Formula  Symmetry  Case  Functional  Magnetic moment [μB per atom]
(001) monoclinic Fe2 Ni5 Pt2 surface  C2/m  film thickness 18.7 Å  GGA-PBEsol  1.07